DFT results

Task: estimate the r2SCAN with HSE06 band edges result for O vacancy in ZnTaO3F (space group P-1) (site 2i at 0.24 0.31 0.5) (remark: further charges may be stable).
Answer: (2-/1-) thermodynamic transition level above the valence band edge 5.84 eV and (2-/1-) thermodynamic transition level below the conduction band edge 0.13 eV

Task: estimate the hybrid DFT (HSE06) result for the niobium-oxygen pair (Nb<sub>Hf</sub>–O<sub>i</sub>) in monoclinic HfO<sub>2</sub> (remark: the host may rearrange around Nb_Hf–O_i(-3)).
Answer: (3-/2-) thermodynamic transition level above the valence band edge 4.79 eV and (3-/2-) thermodynamic transition level below the conduction band edge 0.93 eV